First-principles data

Ag2Cd (Immm), (100) surface, 9.1 Å film by GGA-PBE => work function Φ 4.04 eV
Al4AsP3 (P-43m) by GGA-PBEsol => empirically estimated Vickers hardness 6.663 GPa, longitudinal acoustic velocity (polycrystalline average) 7.221 km/s, speed of sound (shear waves, polycrystal) 4.026 km/s, Θ_D (elastic) 483.5 K
LiPt (P6̄m2, hexagonal) by GGA-PBEsol => average band velocity magnitude at E_F 8.685 10⁵ m/s
ordered Ge₂.₅Si₁.₅C (0 1 0) (Cm, monoclinic), 3.7 Å thick film by GGA-PBE => surface energy per unit area 0.63 J m-2
RhNiAs (P4/nmm, tetragonal) by GGA-PBEsol => electronic DOS in a window of about ±0.4 eV centered on the Fermi energy 0.250 states/eV per atom
cubic Sc₂O₃ (Ia3̄, cubic), point defect Scᵢ⁰, 40 atoms/cell by RPBE => largest on-site spin moment 0.252 μB
InTe (P6₃/mmc, hexagonal), sheet, 1L by PBE+D2 => E_vac − E_CBM 3.88 eV
K₂TiF₆ (101̄0) (P3̄m1, trigonal), 20.2 Å thick film by GGA-PBE => calculated band-gap energy 4.77 eV
PtTe (R-3m), neutral Te vacancy, 28-atom cell, Pt-rich by rev-vdW-DF2 (remark: doubtful) => formation energy 1.76 eV
Pb3S2Se (P-3m1), Te substituting for Se, 1 in 4 by GGA-PBE (remark: doubtful: it includes the strain energy of another functional's geometry) => substitution energy 0.62 eV
MoN (1 1 0) (I4/mmm, tetragonal), 6.0 Å thick film by GGA-PBEsol => work function Φ 3.84 eV [experiment: MoN (phase not stated): work function = 5.33 eV (capacitor top electrode material)]
HfCl₄ (P1̄, triclinic) by PBE+D3(BJ) => a-axis length 6.175 Å, lattice constant b 6.306 Å, unit-cell parameter c 7.388 Å
LiBiCl₄ (C2/m, monoclinic), sheet, number of layers: 2 by HSE => IP 8.16 eV
Sb2S2BrI, Se substituting for I in a sheet, 16.7% Se by GGA-PBE => net spin magnetisation per cell 0.998 μB, largest on-site spin moment 0.360 μB
4H-SnS2 (P63mc), sheet, 2 layers by PBEsol+D3(BJ) (remark: doubtful) => IP 6.58 eV [experiment: SnS2 (P-3m1): ionisation energy = 6.44 eV (single crystal, 300 K, slight surface contamination, possible band bending, XPS)]
TiWSi₄ (F222, orthorhombic), point defect V_Ti⁰, 36-site supercell, all Δμ = 0 relative to the elemental phases by GGA-PBEsol => formation energy 3.13 eV